Computed values

MgZnGe$_2$O$_6$ (#8) by rigid-ion Morse (force field) (remark: doubtful: the cell and its end members may not have kept one structure) -> E$_{mix}$ (ref. MgGeO$_3$ and ZnGeO$_3$, both Cm) 6.714 meV/atom